- Mg3HgO4 in Pmn21: r²SCAN mean Mg on-site force constant 207 N/m, mean Hg on-site force constant 110 N/m, mean O on-site force constant 188 N/m
- Mg3WN3 in Cmcm: r²SCAN mean Mg on-site force constant 147 N/m, mean W on-site force constant 338 N/m, mean N on-site force constant 240 N/m
- BaSb2B2O7 in R32, #155: r²SCAN k²_max (thickness-shear mode) 0.7 %, largest thin-film piezoelectric coefficient e_31,f 0.31 C/m², maximum harvesting FOM (e_31,f)²/(ε_0ε_r) 0.78 GPa
- strontium tellurate (SrTeO4) in Pbcn, #60: r²SCAN percent a-axis strain at 1% volumetric strain 0.50, per cent change in b-axis length for a unit-cell volume change of 1 per cent 0.25, per cent change in c-axis length for a unit-cell volume change of 1 per cent 0.25